With r2SCAN+rVV10, we obtain for the reaction CH2CH(CH3)2* → H* + CH2C(CH3)2(g) (β-hydride elimination; the group's β H atom goes to the Si atom that bore the alkyl) at the two atoms of one dimer (Si-CH2CH(CH3)2 and Si-H) on Si(001) 2x1 (rest of the surface covered with H) (A_cell = 2.36 nm²) a change in the cell's outward dipole (at the transition state, from the surface before the step) of 0.48 e Å, a Hirshfeld charge of the reacting Si atom (at the transition state) of 0.11 e, a Hirshfeld charge of the reacting H atom (at the transition state) of -0.11 e and a change in the cell's outward dipole (after the step, with any gaseous product gone, from the surface before the step) of -0.16 e Å.